Computed values

| Crystal | Symmetry | Case | Theory | Remark | Result | experiment |
|---|---|---|---|---|---|---|
| NbWMo | No. 156 | biaxial ε<sub>∥</sub> = -2%, (0001) plane | PET-OMat-S (machine-learned potential) | - | strain-induced change in total energy 12.61 meV atom⁻¹; average in-plane stress (tensile positive) -6.194 GPa | - |
| ordered AlP<sub>0.25</sub>As<sub>0.75</sub> | No. 38 | - | PBE | - | orientationally averaged effective hole mass (harmonic average) 0.252 mₑ; G<sub>H</sub> 42.63 GPa; E<sub>Hill</sub> 106.3 GPa | - |
| Hf<sub>2</sub>Zr<sub>2</sub>N<sub>3</sub> | No. 160 | biaxial ε<sub>∥</sub> = -0.8%, (0001) plane | PBE | - | a-axis lattice constant 3.195 Å; length of lattice vector c 32.11 Å; mass per unit volume 10.21 g/cm³; average distance from each atom to its closest neighbor 2.258 Å; minimum first-shell coordination distance d<sub>min</sub> of Hf 2.228 Å; distance from hafnium to the furthest atom in its first coordination sphere 2.295 Å | - |
| ordered W<sub>0.5</sub>Mo<sub>0.5</sub> | No. 65 | biaxial ε<sub>∥</sub> = -2%, (100) plane | PBEsol | - | N(E<sub>F</sub>) 0.549 states/eV per atom; mean Fermi velocity ⟨v<sub>F</sub>⟩ 8.121 10⁵ m/s; strain-induced change in total energy 23.61 meV atom⁻¹; average in-plane stress (tensile positive) -12.30 GPa | - |
| ScGa<sub>4</sub>AlN<sub>6</sub> | No. 156 | - | PET-MAD-S 1.6 (machine-learned potential) | - | ΔH<sub>f</sub> -1.00 eV atom⁻¹ | - |
| hexagonal Mg<sub>2</sub>Ni | - | biaxial ε<sub>∥</sub> = -2.4%, (10-10) plane | EAM (force field) | - | strain-induced change in total energy 5.598 meV atom⁻¹; average in-plane stress (tensile positive) -2.030 GPa | - |
| Nb<sub>2</sub>O<sub>5</sub> | No. 55 | - | revTPSS | - | conduction-band effective mass 1.02 mₑ | Nb2O5 (α): electron mass = 4 m_e (oxygen-deficient, n-type, Seebeck effect) |
| Pd3In2PCl | R3m | - | SevenNet-l3i5 (machine-learned potential) | - | volume per atom 19.4 Å³/atom | - |
| LaTiO<sub>2</sub>S | No. 123 | 12 GPa | PBE | - | N(E) within ~0.2 eV of E<sub>F</sub> 0.351 states/eV per atom | - |
| AlV<sub>3</sub>O<sub>6</sub> | No. 146 | +2.4% uniaxial deformation along [0001], cell otherwise fixed | PBE | doubtful | strain-induced change in total energy 5.394 meV atom⁻¹ | - |
| ordered Ga<sub>0.5</sub>Al<sub>0.5</sub>N | No. 123 | - | WC | - | calculated bandgap 0.85 eV | - |
| Hf2ZrTiO8 | P2/m | +1.5% uniaxial strain along [001] | WC | - | calculated minimum direct band gap 2.406 eV | - |
| Ag<sub>5</sub>Pb<sub>2</sub>O<sub>6</sub> | No. 162 | - | LDA | - | ΔH<sub>f</sub> -0.67 eV atom⁻¹ | - |
| Ag<sub>2</sub>CdSn | No. 156 | biaxial ε<sub>∥</sub> = -1.5%, (10-10) plane | MACE-MPA-0 (machine-learned potential) | - | volume per atom 21.3 Å³/atom | - |
| SnS<sub>2</sub> | No. 227 | -1% [110] uniaxial strain | revTPSS | - | calculated minimum direct band gap 1.327 eV | unstrained SnS2 (CdI2 type (C6), P-3m1): smallest direct gap = 2.88 eV (direct transition, optical absorption) |
| VMnO<sub>4</sub> | No. 65 | - | SevenNet-0 (machine-learned potential) | - | compression modulus 151 GPa | - |